Relaxed structures from a DFT study of an O vacancy near the interface of Al-doped HfO2/SiO2 on Si(001)

They can include metastable forms and reference structures, such as a clean host or a free molecule. Learned potentials proposed many of the starting structures, and made any amorphous part.

A reaction's end (Al4H6Hf30O129Si122), relaxed in HSE06:
291
Lattice="10.8885 0 0 0 10.8885 0 1.0586 -0.7859 38.2747" pbc="T T T"
O 0.203 5.353 0.011
O 8.329 8.02 0.007
O 2.999 2.802 0.164
Si 9.42 9.188 0.295
Si 1.986 1.555 0.42
Si 9.975 4.244 0.495
Si 6.477 0.759 0.584
Si 1.244 6.492 0.55
Si 7.271 6.922 0.573
Si 4.125 3.849 0.679
Si 4.829 9.932 0.674
Si 0.253 2.606 1.692
Si 8.341 10.771 1.707
Si 3.015 -0.033 1.813
Si 0.124 8.133 1.751
Si 5.664 2.58 1.867
Si 2.896 5.425 1.862
Si 8.431 5.366 1.861
Si 5.711 8.123 1.85
Si 9.739 1.269 3.045
Si 1.57 9.473 3.073
Si 1.56 3.979 3.165
Si 7.041 3.99 3.154
Si 4.294 6.781 3.165
Si 9.737 6.771 3.217
Si 7.081 9.436 3.224
Si 4.285 1.303 3.274
Si 0.215 -0.059 4.451
Si 5.682 -0.08 4.55
Si 8.417 2.637 4.479
Si 0.222 5.372 4.515
Si 5.665 5.381 4.489
Si 2.92 8.137 4.494
Si 2.918 2.675 4.572
Si 8.394 8.092 4.596
Si 1.549 1.292 5.878
Si 7.045 1.307 5.865
Si 4.309 4.043 5.873
Si 9.741 4.016 5.87
Si 1.587 6.746 5.854
Si 7.004 6.727 5.903
Si 4.286 9.467 5.888
Si 9.774 9.48 5.87
Si 2.927 -0.053 7.242
Si 8.399 -0.052 7.213
Si 0.208 2.666 7.239
Si 5.67 2.67 7.213
Si 2.955 5.406 7.215
Si 8.381 5.37 7.246
Si 0.224 8.101 7.217
Si 5.642 8.102 7.247
Si 4.308 1.32 8.589
Si 9.735 1.296 8.588
Si 1.595 4.046 8.568
Si 7.012 4.015 8.596
Si 4.285 6.746 8.606
Si 9.747 6.757 8.597
Si 1.558 9.462 8.583
Si 7.024 9.492 8.571
Si 11.078 -0.075 9.941
Si 8.367 2.639 9.935
Si 2.938 2.685 9.938
Si 5.655 5.385 9.944
Si 11.141 5.404 9.943
Si 2.915 8.117 9.934
Si 8.375 8.143 9.938
Si 5.682 -0.034 9.953
Si 9.766 3.993 11.226
Si 1.562 1.294 11.258
Si 4.303 4.031 11.317
Si 1.581 6.79 11.342
Si 6.999 6.787 11.27
Si 4.278 9.485 11.255
Si 7.045 1.307 11.364
Si 9.705 9.499 11.35
Si 8.434 5.408 12.504
Si 2.941 -0.032 12.607
Si 11.061 2.6 12.617
Si 5.597 8.136 12.632
Si 5.674 2.685 12.689
Si 2.975 5.426 12.669
Si 11.083 8.16 12.7
Si 8.37 -0.051 12.793
Si 1.56 4.011 13.862
Si 7.072 4.141 13.909
Si 4.304 1.294 14.01
Si 9.702 6.742 13.967
Si 1.571 9.551 14.023
Si 4.315 6.766 14.098
Si 6.916 9.46 14.07
Si 9.755 1.309 14.174
Si 7.889 7.638 15.146
Si 2.771 2.563 15.216
Si 10.9 5.129 15.185
Si 6.238 5.911 15.205
Si 8.594 3.046 15.288
Si 3.053 8.329 15.344
Si 5.277 10.548 15.42
Si 0.611 0.281 15.47
O 9.773 4.087 15.739
O 1.661 1.487 15.761
O 4.172 9.411 15.831
H 3.394 3.239 16.38
O 0.839 5.632 16.487
H 8.236 7.968 16.545
O 7.792 2.686 16.663
O 2.283 7.794 16.684
O 5.693 0.297 16.85
O 6.147 5.436 16.773
O 11.29 -0.321 16.988
Si 1.189 6.876 17.438
O 10.7 7.649 17.758
O 9.662 1.426 17.873
Si 8.258 2.17 18.119
H 2.304 1.58 18.24
O 4.021 5.211 18.188
Si 10.523 0.147 18.344
Si 5.575 5.626 18.256
Si 5.998 0.115 18.433
H 2.835 1.135 18.513
O 7.149 1.207 18.737
O 6.589 9.533 18.687
O 9.566 9.787 18.748
O 1.769 6.346 18.841
O 5.706 7.137 18.785
O 8.278 7.558 18.924
Si 9.757 8.191 18.942
O 8.499 3.332 19.212
O 6.302 4.671 19.321
Si 2.915 5.335 19.348
O 4.772 0.394 19.431
Si 6.824 8.121 19.402
O 2.278 3.874 19.634
Si 7.521 4.135 20.208
O 10.432 7.929 20.383
Si 11.012 0.729 20.591
O 3.574 5.906 20.71
O 8.438 5.345 20.802
O 9.418 1.05 20.936
O 0.921 2.074 21.029
Si 2.205 3.074 21.034
O 6.758 8.185 21.012
O 6.778 0.197 21.335
Hf 4.793 0.705 21.399
O 3.52 2.238 21.372
O 6.882 3.267 21.433
O 11.429 10.366 21.559
Si 8.244 0.473 21.846
Hf 10.851 8.594 22.146
O 1.994 4.219 22.2
Si 9.051 5.7 22.239
O 1.869 7.899 22.176
O 3.777 10.171 22.211
O 10.598 5.433 22.525
Hf 2.931 6.311 22.501
Al 7.581 8.492 22.47
O 8.803 9.879 22.488
O 8.929 7.315 22.636
O 8.064 1.33 23.235
O 8.129 4.815 23.277
O 5.24 1.551 23.378
Hf 6.76 2.96 23.389
Al 0.796 4.427 23.536
O 4.144 7.532 23.495
Hf 2.877 9.313 23.668
O 6.914 8.884 24.055
O 1.862 5.733 24.241
O 0.752 8.803 24.199
O 5.114 3.829 24.334
O 10.367 3.743 24.586
Hf 8.513 -0.292 24.663
O 2.678 0.345 24.672
O 10.276 0.581 24.65
O 1.993 3.167 24.656
Hf 3.826 2.139 24.781
Hf 8.723 5.03 25.24
Hf 5.535 7.831 25.229
O 6.907 6.116 25.299
O 7.5 3.363 25.37
O 3.94 9.186 25.43
Hf 11.2 2.068 25.453
O 10.163 6.267 25.78
O 7.58 0.791 25.891
O 4.279 6.189 25.913
Hf 11.006 8.119 25.994
O 9.272 9.264 26.016
Hf 2.457 5.144 26.061
Hf 5.691 4.678 26.15
O 4.445 1.233 26.474
O 3.841 3.701 26.622
Hf 2.981 -0.269 26.719
O 1.607 1.433 26.854
O 1.525 6.743 26.984
O 6.245 8.425 27.007
O 0.946 4.228 27.14
O 1.423 9.277 27.095
Hf 8.058 2.202 27.194
O 10.072 2.185 27.18
O 8.658 4.593 27.343
O 6.242 3.192 27.59
O 6.088 5.796 27.914
O 10.026 7.654 27.863
Hf 10.401 5.619 27.989
Hf 8.731 9.244 28.034
O 3.809 9.04 28.223
O 7.936 0.314 28.348
Hf 4.422 2.331 28.337
Hf 0.977 2.565 28.506
O 3.082 0.717 28.617
Hf 2.015 7.931 28.641
Hf 5.597 7.632 28.728
O 3.597 6.574 29.019
O 2.768 3.352 29.111
O 10.215 9.983 29.066
Hf 7.088 4.657 29.197
O 7.636 8.211 29.322
O 7.94 2.771 29.432
O 5.412 0.884 29.504
O 10.818 4.046 29.471
O 11.651 6.526 29.59
O 5.203 3.846 29.828
O 8.907 5.725 29.758
Hf 3.838 -0.614 29.934
Hf 7.394 1.015 30.093
O 1.859 9.424 30.126
Hf 3.589 4.983 30.222
O 11.724 1.489 30.308
O 6.449 6.28 30.445
O 5.047 8.642 30.478
Al 8.08 7.063 30.727
Hf 10.947 -0.441 30.769
Hf 10.927 5.313 31.039
O 8.909 0.149 31.155
O 1.965 4.816 31.455
O 3.815 -0.111 31.823
O 6.556 0.278 31.844
O 4.037 6.108 31.817
Al 1.221 2.18 31.925
O 9.476 6.599 32.023
O 7.485 8.219 31.994
O 10.103 9.14 32.234
Hf 5.437 7.585 32.263
O 10.879 3.443 32.372
O 0.929 7.03 32.531
O 11.465 0.641 32.644
Si 5.147 -0.025 32.686
O 2.762 2.456 32.655
Hf 7.964 9.989 32.762
Si 10.382 7.675 32.898
O 7.288 3.43 33.166
O 6.275 6.024 33.222
Hf 2.553 5.999 33.261
O 5.681 9.442 33.252
O 3.53 7.971 33.374
O 5.111 1.353 33.501
O 9.168 1.408 33.62
O 4.698 3.896 33.559
Si 3.946 2.461 33.733
Si 6.197 4.535 33.773
Si 10.691 0.921 34.049
Si 10.958 3.699 34.04
Si 8.304 2.708 34.23
O 1.066 4.9 34.219
O 10.115 7.957 34.492
O 9.429 3.836 34.582
O 3.497 -0.471 34.692
O 7.617 -0.48 34.69
O 11.42 2.237 34.654
Si 3.214 8.829 34.728
O 10.673 -0.373 34.988
O 3.467 5.843 35.016
O 1.629 8.609 34.985
O 3.51 2.085 35.259
O 6.624 4.569 35.316
O 7.504 2.035 35.447
Si 11.02 8.98 35.436
Si 7.087 0.508 35.859
Si 3.892 0.615 35.865
O 4.039 8.195 35.956
O 5.481 0.454 36.162
Si 3.907 6.618 36.34
Si 6.386 4.947 36.844
O 5.316 6.142 36.952
O 10.862 8.872 37.028
O 2.931 0.242 37.128
O 7.848 0.214 37.256
O 7.763 5.429 37.497
O 2.816 6.493 37.507
H 5.598 8.827 37.536
H 10.38 2.91 37.553
O 5.862 3.636 37.598

A reaction's end (Al4H6Hf30O129Si122), relaxed in HSE06:
291
Lattice="10.8885 0 0 0 10.8885 0 1.0586 -0.7859 38.2747" pbc="T T T"
O 2.978 2.794 0.146
Si 9.404 9.182 0.292
Si 1.966 1.548 0.401
Si 9.955 4.239 0.46
Si 1.222 6.483 0.527
Si 6.465 0.755 0.577
Si 7.263 6.918 0.558
Si 4.818 9.929 0.646
Si 4.104 3.841 0.663
Si 0.227 2.599 1.658
Si 0.103 8.117 1.734
Si 8.32 10.759 1.697
Si 2.87 5.414 1.838
Si 8.417 5.355 1.837
Si 5.69 8.115 1.82
Si 2.997 10.842 1.782
Si 5.64 2.572 1.851
Si 9.717 1.264 3.013
Si 1.552 9.46 3.04
Si 1.533 3.964 3.135
Si 7.021 3.981 3.124
Si 4.272 6.772 3.129
Si 4.259 1.288 3.248
Si 9.717 6.756 3.196
Si 7.056 9.421 3.202
Si 0.192 -0.071 4.405
Si 8.394 2.623 4.445
Si 5.64 5.37 4.45
Si 2.887 2.657 4.54
Si 0.198 5.354 4.488
Si 2.897 8.123 4.459
Si 5.655 10.792 4.522
Si 8.368 8.075 4.568
Si 1.515 1.27 5.839
Si 7.022 1.292 5.827
Si 4.282 4.03 5.827
Si 9.713 3.998 5.836
Si 1.565 6.731 5.816
Si 9.751 9.473 5.823
Si 6.973 6.708 5.867
Si 4.258 9.448 5.854
Si 2.889 -0.076 7.198
Si 8.374 -0.072 7.17
Si 11.062 2.639 7.199
Si 5.642 2.657 7.163
Si 8.347 5.349 7.204
Si 2.93 5.388 7.173
Si 0.198 8.094 7.163
Si 5.609 8.078 7.209
Si 4.271 1.305 8.522
Si 1.569 4.018 8.51
Si 9.714 6.753 8.526
Si 1.531 9.434 8.547
Si 6.997 9.469 8.519
Si 9.697 1.278 8.551
Si 6.973 3.998 8.555
Si 4.257 6.72 8.572
Si 11.106 5.394 9.846
Si 5.636 -0.055 9.87
Si 11.048 -0.096 9.891
Si 8.314 2.617 9.894
Si 2.923 2.671 9.883
Si 5.622 5.361 9.918
Si 2.884 8.08 9.903
Si 8.336 8.109 9.886
Si 9.716 4.022 11.125
Si 1.55 1.276 11.184
Si 6.968 6.76 11.246
Si 4.269 9.458 11.192
Si 6.952 1.285 11.299
Si 4.274 4.005 11.294
Si 1.548 6.716 11.284
Si 9.666 9.468 11.278
Si 2.939 -0.057 12.529
Si 11.046 2.655 12.457
Si 8.389 5.367 12.487
Si 5.572 8.121 12.602
Si 11.038 8.087 12.592
Si 8.279 -0.087 12.672
Si 5.617 2.655 12.692
Si 2.942 5.378 12.661
Si 1.565 9.461 13.847
Si 9.662 1.386 13.871
Si 1.522 3.946 13.851
Si 7.031 4.101 13.924
Si 9.667 6.721 13.922
Si 4.235 1.255 14.017
Si 4.283 6.752 14.069
Si 6.89 9.441 14.051
Si 11.261 0.179 15.022
Si 10.882 5.125 15.135
Si 7.867 7.616 15.133
Si 2.577 2.375 15.236
Si 6.2 5.892 15.197
Si 8.612 3.005 15.255
Si 3.02 8.329 15.306
Si 5.262 10.535 15.419
O 1.454 1.24 15.665
O 9.766 4.074 15.686
O 4.131 9.414 15.805
O 10.483 10.345 16.27
O 0.807 5.647 16.438
H 3.108 2.976 16.483
H 8.225 7.923 16.536
O 7.989 2.526 16.68
O 2.249 7.809 16.651
O 5.723 0.262 16.846
O 6.085 5.404 16.76
Si 1.197 6.851 17.422
Si 10.658 -0.033 17.799
O 10.74 7.629 17.837
O 9.993 1.432 17.972
H 1.202 -0.034 18.09
Si 8.503 2.034 18.136
O 4.082 5.073 18.325
Si 5.63 5.524 18.293
Si 6.087 0.108 18.426
O 7.438 0.964 18.655
O 6.441 9.46 18.738
O 1.82 6.275 18.782
O 9.832 9.871 18.781
O 5.828 7.008 18.868
O 8.364 7.704 19.02
Si 9.868 8.273 19.025
O 8.616 3.192 19.26
O 6.442 4.533 19.257
O 4.927 0.603 19.423
Si 2.927 5.302 19.42
Si 6.85 8.099 19.471
H 0.857 0.755 19.808
O 2.224 3.88 19.817
Si 7.629 4.042 20.207
O 10.536 8.055 20.474
O 3.559 5.985 20.742
O 8.522 5.281 20.8
Si 11.174 0.906 21.132
O 9.545 1.058 21.089
O 6.776 8.166 21.081
O 6.863 0.212 21.337
Si 2.255 3.166 21.266
Hf 4.882 0.764 21.408
O 3.529 2.239 21.459
O 6.954 3.224 21.451
O 0.907 2.313 21.693
Si 8.305 0.47 21.912
O 0.644 -0.411 22.015
Si 9.118 5.667 22.245
O 1.913 7.974 22.244
O 3.87 10.212 22.204
Hf 10.881 8.632 22.289
O 2.206 4.369 22.37
O 10.669 5.401 22.523
Al 7.627 8.47 22.522
O 8.843 9.865 22.542
Hf 2.985 6.387 22.563
O 8.982 7.286 22.655
O 8.082 1.319 23.297
O 8.183 4.81 23.294
O 5.29 1.579 23.402
Hf 6.812 2.977 23.425
O 4.211 7.609 23.53
Al 0.864 4.466 23.609
Hf 2.915 9.403 23.662
O 6.969 8.9 24.104
O 1.87 5.827 24.325
O 0.779 8.798 24.288
O 5.161 3.855 24.358
O 10.405 3.788 24.641
Hf 8.509 -0.287 24.731
O 2.697 0.403 24.68
O 10.272 0.603 24.712
O 2.022 3.224 24.71
Hf 3.86 2.183 24.803
Hf 8.752 5.056 25.273
O 6.937 6.142 25.314
Hf 5.552 7.87 25.262
O 7.542 3.38 25.401
O 3.962 9.246 25.445
Hf 11.218 2.093 25.479
O 10.177 6.295 25.839
O 7.577 0.806 25.948
O 4.311 6.227 25.942
Hf 2.48 5.187 26.112
Hf 11.035 8.139 26.066
O 9.292 9.281 26.074
Hf 5.721 4.712 26.176
O 4.464 1.268 26.491
O 3.876 3.738 26.647
Hf 2.997 -0.236 26.742
O 1.625 1.457 26.878
O 1.542 6.772 27.047
O 6.267 8.461 27.042
Hf 8.083 2.228 27.233
O 10.097 2.214 27.21
O 0.972 4.261 27.187
O 1.452 9.309 27.153
O 8.675 4.616 27.377
O 6.267 3.221 27.615
O 6.117 5.826 27.936
O 10.044 7.677 27.93
Hf 10.418 5.642 28.032
Hf 8.752 9.269 28.083
O 3.836 9.062 28.255
O 7.963 0.341 28.393
Hf 4.446 2.36 28.358
Hf 0.993 2.591 28.532
O 3.11 0.741 28.636
Hf 2.043 7.958 28.692
Hf 5.618 7.658 28.757
O 3.622 6.592 29.046
O 2.79 3.372 29.133
O 10.243 10.016 29.097
Hf 7.109 4.683 29.222
O 7.652 8.233 29.361
O 5.435 0.915 29.53
O 7.962 2.798 29.46
O 10.833 4.062 29.508
O 11.679 6.544 29.637
O 5.223 3.87 29.849
O 8.927 5.744 29.791
Hf 3.87 -0.583 29.957
Hf 7.416 1.045 30.131
Hf 3.605 4.999 30.246
O 1.887 9.454 30.166
O 0.856 1.513 30.333
O 6.466 6.299 30.47
O 5.067 8.665 30.507
Hf 10.976 -0.417 30.799
Al 8.096 7.079 30.76
Hf 10.943 5.33 31.074
O 8.93 0.174 31.186
O 1.983 4.823 31.486
O 3.833 -0.091 31.847
O 4.052 6.127 31.836
O 6.571 0.281 31.866
Al 1.234 2.205 31.948
O 7.502 8.235 32.024
O 9.487 6.614 32.053
Hf 5.451 7.603 32.284
O 10.122 9.156 32.254
O 10.89 3.463 32.403
O 0.941 7.043 32.554
Si 5.163 -0.015 32.714
O 11.48 0.667 32.671
O 2.779 2.466 32.668
Hf 7.987 10.004 32.781
Si 10.395 7.692 32.919
O 7.306 3.447 33.171
O 6.294 6.039 33.231
Hf 2.566 6.011 33.276
O 5.69 9.452 33.281
O 3.535 7.983 33.386
O 5.134 1.369 33.52
O 4.713 3.91 33.55
O 9.182 1.431 33.643
Si 3.964 2.475 33.74
Si 6.208 4.549 33.771
Si 10.704 0.946 34.074
Si 10.968 3.721 34.071
Si 8.315 2.729 34.247
O 1.076 4.923 34.247
O 10.122 7.977 34.511
O 9.436 3.858 34.607
O 3.515 -0.457 34.687
O 7.627 -0.459 34.701
O 11.43 2.26 34.685
Si 3.222 8.846 34.736
O 10.679 -0.351 35.008
O 3.494 5.846 35.021
O 1.637 8.635 34.996
O 3.522 2.102 35.266
O 6.618 4.576 35.317
Si 11.028 9.001 35.449
O 7.506 2.056 35.457
Si 7.091 0.528 35.866
Si 3.899 0.629 35.865
O 4.043 8.205 35.964
O 5.485 0.468 36.174
Si 3.914 6.628 36.346
Si 6.377 4.946 36.844
O 5.319 6.15 36.969
O 10.868 8.884 37.039
O 2.919 0.239 37.108
O 7.855 0.228 37.258
H 10.354 2.908 37.52
O 7.762 5.41 37.489
O 2.808 6.498 37.498
H 5.603 8.833 37.504
O 5.842 3.632 37.586
O 1.241 4.562 38.249
O 9.374 7.233 38.259

A reaction's end (Al4H4Hf30O129Si122), relaxed in HSE06:
289
Lattice="10.8885 0 0 0 10.8885 0 1.0586 -0.7859 38.2747" pbc="T T T"
O 0.206 5.35 0.016
O 8.333 8.017 0.011
O 3.002 2.8 0.168
Si 9.422 9.186 0.297
Si 1.99 1.554 0.424
Si 9.979 4.241 0.499
Si 6.48 0.756 0.586
Si 1.247 6.49 0.554
Si 7.273 6.919 0.576
Si 4.129 3.847 0.683
Si 4.832 9.929 0.677
Si 0.257 2.603 1.697
Si 8.344 10.769 1.71
Si 3.018 -0.035 1.816
Si 0.127 8.132 1.755
Si 5.667 2.578 1.871
Si 2.9 5.423 1.866
Si 8.433 5.363 1.864
Si 5.714 8.121 1.854
Si 9.742 1.267 3.049
Si 1.574 9.471 3.077
Si 1.564 3.976 3.17
Si 7.044 3.987 3.158
Si 4.298 6.779 3.169
Si 9.739 6.768 3.22
Si 7.085 9.433 3.228
Si 4.288 1.301 3.277
Si 0.22 -0.062 4.456
Si 8.421 2.634 4.483
Si 0.225 5.37 4.519
Si 5.669 5.378 4.494
Si 2.924 8.135 4.498
Si 5.686 -0.082 4.554
Si 2.922 2.672 4.577
Si 8.398 8.089 4.601
Si 1.554 1.29 5.884
Si 7.049 1.304 5.869
Si 4.314 4.04 5.878
Si 9.745 4.014 5.875
Si 1.591 6.744 5.859
Si 7.008 6.724 5.908
Si 4.29 9.464 5.893
Si 9.778 9.477 5.875
Si 2.933 -0.056 7.248
Si 8.403 -0.055 7.217
Si 0.212 2.663 7.245
Si 5.675 2.667 7.219
Si 2.959 5.403 7.22
Si 0.228 8.098 7.222
Si 8.385 5.367 7.252
Si 5.646 8.099 7.252
Si 4.314 1.317 8.595
Si 9.739 1.293 8.592
Si 1.6 4.044 8.574
Si 7.017 4.012 8.602
Si 4.289 6.743 8.611
Si 9.752 6.754 8.603
Si 1.563 9.458 8.589
Si 7.029 9.49 8.577
Si 11.082 -0.078 9.946
Si 8.373 2.636 9.941
Si 2.943 2.682 9.944
Si 5.659 5.382 9.95
Si 11.147 5.401 9.949
Si 2.92 8.113 9.942
Si 8.38 8.141 9.944
Si 5.688 -0.037 9.96
Si 9.773 3.99 11.233
Si 1.566 1.29 11.262
Si 4.308 4.028 11.323
Si 7.003 6.785 11.276
Si 4.283 9.482 11.261
Si 7.053 1.303 11.372
Si 1.586 6.786 11.352
Si 9.711 9.497 11.357
Si 8.439 5.405 12.507
Si 2.945 -0.036 12.613
Si 11.069 2.597 12.623
Si 5.601 8.134 12.639
Si 5.679 2.681 12.694
Si 2.98 5.419 12.679
Si 11.09 8.159 12.707
Si 8.38 -0.053 12.803
Si 1.568 4.002 13.877
Si 7.077 4.138 13.912
Si 4.307 1.291 14.014
Si 9.707 6.739 13.969
Si 1.578 9.549 14.035
Si 4.318 6.762 14.105
Si 6.922 9.458 14.077
Si 9.77 1.309 14.187
Si 7.895 7.635 15.149
Si 2.784 2.558 15.237
Si 10.903 5.126 15.187
Si 6.244 5.909 15.207
Si 8.598 3.045 15.292
Si 3.057 8.322 15.357
Si 5.277 10.545 15.423
Si 0.631 0.286 15.488
O 9.774 4.088 15.745
O 1.691 1.476 15.807
O 4.178 9.405 15.838
H 3.422 3.243 16.387
O 0.842 5.631 16.488
H 8.243 7.963 16.548
O 7.791 2.686 16.664
O 2.288 7.79 16.7
O 5.688 0.302 16.85
O 6.156 5.439 16.776
O 11.299 -0.323 17.002
Si 1.191 6.868 17.447
O 10.702 7.642 17.769
O 9.648 1.416 17.876
Si 8.25 2.17 18.122
O 4.025 5.208 18.184
Si 10.521 0.146 18.349
Si 5.577 5.631 18.256
Si 5.975 0.131 18.437
O 7.129 1.222 18.741
O 6.566 9.549 18.703
O 1.765 6.32 18.846
O 5.699 7.145 18.781
O 9.571 9.785 18.758
O 8.268 7.571 18.921
Si 9.753 8.188 18.948
O 8.498 3.333 19.212
O 6.305 4.681 19.325
Si 2.921 5.315 19.346
O 4.743 0.424 19.424
Si 6.812 8.131 19.404
O 2.304 3.841 19.627
Si 7.522 4.138 20.209
O 10.422 7.918 20.389
Si 11.011 0.725 20.596
O 3.575 5.889 20.71
O 8.443 5.347 20.802
O 9.416 1.048 20.933
O 0.923 2.067 21.03
Si 2.205 3.07 21.041
O 6.749 8.185 21.014
O 6.772 0.201 21.329
Hf 4.787 0.705 21.395
O 3.514 2.239 21.412
O 6.882 3.27 21.433
O 11.424 10.36 21.56
Si 8.238 0.474 21.842
Hf 10.846 8.586 22.15
O 1.976 4.226 22.191
Si 9.047 5.705 22.242
O 1.868 7.897 22.172
O 3.775 10.167 22.206
O 10.593 5.448 22.535
Hf 2.929 6.31 22.497
Al 7.572 8.494 22.47
O 8.795 9.88 22.485
O 8.92 7.319 22.64
O 8.063 1.33 23.232
O 8.125 4.817 23.276
O 5.245 1.546 23.38
Hf 6.758 2.96 23.388
Al 0.791 4.432 23.537
O 4.141 7.531 23.494
Hf 2.876 9.311 23.665
O 6.908 8.887 24.056
O 1.866 5.733 24.239
O 0.75 8.799 24.198
O 5.111 3.829 24.332
O 10.276 0.581 24.647
O 10.364 3.743 24.584
Hf 8.512 -0.291 24.66
O 2.676 0.344 24.668
O 1.991 3.168 24.652
Hf 3.825 2.136 24.773
Hf 8.72 5.032 25.239
Hf 5.533 7.832 25.229
O 6.905 6.117 25.299
Hf 11.199 2.069 25.45
O 7.498 3.364 25.369
O 3.937 9.185 25.428
O 10.164 6.266 25.777
O 7.58 0.792 25.889
O 4.277 6.19 25.914
Hf 11.004 8.119 25.994
O 9.271 9.266 26.014
Hf 5.688 4.677 26.149
Hf 2.456 5.144 26.06
O 4.442 1.234 26.469
O 3.839 3.703 26.623
Hf 2.978 -0.268 26.716
O 1.605 1.432 26.852
O 1.522 6.742 26.984
O 6.246 8.426 27.008
O 0.945 4.227 27.138
O 1.421 9.277 27.094
Hf 8.057 2.202 27.193
O 10.071 2.185 27.177
O 8.656 4.593 27.342
O 6.24 3.191 27.589
O 6.087 5.795 27.913
O 10.018 7.651 27.859
Hf 10.4 5.617 27.988
Hf 8.725 9.242 28.031
O 3.809 9.039 28.222
O 7.934 0.314 28.346
Hf 4.42 2.331 28.335
Hf 0.976 2.565 28.505
O 3.08 0.716 28.614
Hf 2.014 7.931 28.64
Hf 5.596 7.631 28.728
O 3.595 6.572 29.019
O 2.767 3.35 29.111
O 10.21 9.978 29.066
Hf 7.087 4.656 29.197
O 7.633 8.21 29.322
O 7.939 2.77 29.431
O 5.411 0.883 29.502
O 10.818 4.046 29.47
O 11.648 6.528 29.59
O 5.202 3.844 29.827
O 8.906 5.723 29.758
Hf 3.837 -0.614 29.932
Hf 7.393 1.015 30.091
O 1.858 9.424 30.125
Hf 3.588 4.982 30.222
O 11.722 1.487 30.306
O 6.447 6.279 30.445
O 5.045 8.64 30.478
Al 8.078 7.062 30.727
Hf 10.944 -0.443 30.767
Hf 10.926 5.313 31.038
O 8.907 0.148 31.154
O 1.963 4.816 31.453
O 3.813 -0.112 31.821
O 6.554 0.278 31.843
O 4.036 6.106 31.817
Al 1.22 2.177 31.924
O 9.475 6.598 32.023
O 7.484 8.218 31.993
O 10.101 9.139 32.234
Hf 5.436 7.583 32.263
O 10.878 3.442 32.371
O 0.928 7.03 32.531
O 11.463 0.639 32.642
Si 5.145 -0.025 32.685
O 2.76 2.456 32.655
Hf 7.961 9.988 32.762
Si 10.381 7.674 32.898
O 7.286 3.429 33.167
O 6.273 6.023 33.224
Hf 2.552 5.998 33.261
O 5.68 9.442 33.251
O 3.529 7.97 33.375
O 5.109 1.352 33.501
O 9.167 1.406 33.619
O 4.697 3.895 33.561
Si 3.943 2.46 33.733
Si 6.195 4.534 33.775
Si 10.69 0.919 34.048
Si 10.957 3.698 34.039
Si 8.303 2.706 34.23
O 1.064 4.899 34.218
O 10.114 7.956 34.492
O 9.428 3.835 34.581
O 3.496 -0.473 34.693
O 7.616 -0.482 34.69
O 11.419 2.235 34.652
Si 3.213 8.828 34.729
O 10.672 -0.374 34.988
O 3.465 5.842 35.017
O 1.628 8.607 34.986
O 3.508 2.083 35.26
O 6.624 4.567 35.318
O 7.505 2.033 35.448
Si 11.019 8.978 35.437
Si 7.087 0.506 35.86
Si 3.892 0.614 35.866
O 4.039 8.193 35.957
O 5.481 0.453 36.162
Si 3.906 6.616 36.342
Si 6.387 4.946 36.846
O 5.316 6.139 36.953
O 10.862 8.87 37.029
O 2.933 0.242 37.131
O 7.848 0.212 37.257
O 7.764 5.43 37.499
O 2.817 6.491 37.51
H 5.601 8.824 37.539
H 10.383 2.906 37.558
O 5.864 3.635 37.601
